EuZnIn [Imm2], +0.8% (001) biaxial strain
functional: PBEsol
maximum first-shell In–neighbour separation r_max: 3.419 Å
strain perpendicular to the (001) plane: -0.662 %

CeSF [P4/nmm]
functional: r2SCAN
remark: doubtful: the average over energy may be far from the value at the Fermi level itself, and can even change the other way
density of states within about 0.2 eV of the Fermi energy: 1.564 states/eV per atom

SrZrO3 [Cmcm]
functional: r2SCAN
formation energy from the elements: -3.6 eV atom⁻¹
lab value: SrZrO3 (Pnma): formation enthalpy = -1767.3 kJ/mol (298 K)

Ag2ZnSnSeTe3 [Cm]
functional: N12-SX
calculated lowest direct bandgap: 0.305 eV

SrSn2Te3 [Immm]
functional: PBEsol
remark: doubtful
mean high-frequency relative permittivity: 22.26
orientationally averaged refractive index in the long-wavelength limit: 4.718

Sn4Zn4S7Se [P3m1]
functional: PET-OMat-S (machine-learned potential)
remark: doubtful: it includes the strain energy of another functional's geometry
formation energy from the elements: -0.5 eV atom⁻¹

Rh5Pt [Cmmm]
functional: SevenNet-0 (machine-learned potential)
lowest optical phonon frequency at Γ (imaginary shown as negative): 83.49 cm^-1

Mg3La4Sn [R-3m], on the lattice of Mg3Y4Sn
functional: MS-PBEl
density of states within about 0.2 eV of the Fermi energy: 0.831 states/eV per atom